DFT results

Calculations on MnMg₆N₅ (space group P6₃/mcm) with DFT (r2SCAN) yield a m_e* (DOS) of 1.1 m0, a conduction-band effective DOS at 300 K of 2.9e+19 cm⁻³, an energy separation to the next conduction band of the same spin of 0.64 eV, an effective mass (holes) of 27 m0, a m_dh* of 24 m0 and a valence band effective density of states N_v at 300 K of 3e+21 cm⁻³.
Calculations on Hg(ClO3)(OH) (space group Pbcm) with r2SCAN+rVV10 yield a m_e* (DOS) of 1.8 m0, a conduction-band effective DOS at 300 K of 5.9e+19 cm⁻³, an energy distance from the lowest conduction band to the next of 0.15 eV, an effective mass (holes) of 3.5 m0, a m_dh* of 8.7 m0 and a valence band effective density of states N_v at 300 K of 6.5e+20 cm⁻³.
With r2SCAN+U, we obtain for NbTaCoO₆ (space group P4₂nm) a m_e* (DOS) of 4.9 m0, a conduction-band effective DOS at 300 K of 2.7e+20 cm⁻³, an energy separation to the next conduction band of the same spin of 0.01 eV, an effective mass (holes) of 5.4 m0, a m_dh* of 6.6 m0 and a valence band effective density of states N_v at 300 K of 4.3e+20 cm⁻³.
Calculations on C15H18N2O2 (space group P1) with r2SCAN+rVV10 yield a m_e* (DOS) of 5.3 m0, a conduction-band effective DOS at 300 K of 3.1e+20 cm⁻³, an energy distance from the lowest conduction band to the next of 0.12 eV, an effective mass (holes) of 20 m0, a m_dh* of 14 m0 and a valence band effective density of states N_v at 300 K of 1.4e+21 cm⁻³.
Calculations on Sc₄Y₂Se₉ (space group P-3c1) with r2SCAN+rVV10 yield a m_e* (DOS) of 5.1 m0, a conduction-band effective DOS at 300 K of 2.9e+20 cm⁻³, an energy distance from the lowest conduction band to the next of 0.00 eV, an effective mass (holes) of 0.54 m0, a m_dh* of 0.55 m0 and a valence band effective density of states N_v at 300 K of 1e+19 cm⁻³.
Calculations on C₁₀H₈Br₄CdN₂ (space group P2₁/c) with r2SCAN+rVV10 yield a m_e* (DOS) of 6.8 m0, a conduction-band effective DOS at 300 K of 4.4e+20 cm⁻³, an energy distance from the lowest conduction band to the next of 0.00 eV, an effective mass (holes) of 1.3 m0, a m_dh* of 5.0 m0 and a valence band effective density of states N_v at 300 K of 2.8e+20 cm⁻³.
With DFT (r2SCAN), we obtain for NdMoO4Br (space group P-1) a m_e* (DOS) of 1.4 m0, a conduction-band effective DOS at 300 K of 4.2e+19 cm⁻³, an energy distance from the lowest conduction band to the next of 0.29 eV, an effective mass (holes) of 1.7 m0, a m_dh* of 5.9 m0 and a valence band effective density of states N_v at 300 K of 3.6e+20 cm⁻³.
Calculations on MoCaNaF₆ (space group P-31c) with r2SCAN+U yield a m_e* (DOS) of 0.76 m0, a conduction-band effective DOS at 300 K of 1.6e+19 cm⁻³, an energy separation to the next conduction band of the same spin of 0.30 eV, a m_dh* of 40 m0, a valence band effective density of states N_v at 300 K of 6.5e+21 cm⁻³ and an energy separation to the next valence band of the same spin of 0.00 eV.